r2SCAN+rVV10 gives a shorted capacitor of polar (Pca21) Hf0.5Zr0.5O2 (001) between Ta-ended TaN(111) electrodes (8 cation planes thick, ordered alloy, rock-salt TaN strained to fit the film, abrupt single-domain model, polarization counted from cubic fluorite, with 1/2 O removed and 1/2 N added for each outermost cation at its top interface, polarized away from the top interface, at the interface that the polarization points away from) (remark: not checked against measurements; an electrode reconstructed) a Zr(film)–Ta(electrode) contacts per unit interface area of 12.6 per nm², a length of the shortest contact between zirconium in the film and tantalum in the electrode of 2.98 Å, an interatomic distance averaged over Zr(film)···Ta(electrode) contacts of 3.48 Å, a Hf(film)–Ta(electrode) contacts per unit interface area of 12.6 per nm², a length of the shortest contact between hafnium in the film and tantalum in the electrode of 2.99 Å and an interatomic distance averaged over Hf(film)···Ta(electrode) contacts of 3.55 Å.